Computed values

We ran PBEsol+DMFT on CaMn₂P₂ (P-3m1) and found that its largest lasting moment of a d shell in the paramagnet is 1.751 μB, its largest instantaneous moment of a d shell is 2.534 μB and its mass enhancement of the quasiparticles is 3.656.

We ran GGA-PBEsol on NaUO₄ (R-3m) and found that its lowest optical phonon at the zone centre (negative if imaginary) is 120.4 cm⁻¹.

We ran r2SCAN+rVV10 on MgMn2Cl6 (C2/m) (remark: not the ground state) and found that its shear modulus (Hill average) is 13.25 GPa, its Young's modulus (Hill average) is 33.65 GPa, its largest spin moment on one atom is 4.566 μB and its Poisson's ratio (Hill average) is 0.270.

When Mn₃FePd₄ (P4/mmm) is calculated with GGA-PBEsol (remark: not the ground state), the volume is 14 Å³/atom.